DFT results

## Hg4SSe2Te in No. 10
PET-MAD-S 1.6 (machine-learned potential) results
V/N: 24.4 Å³/atom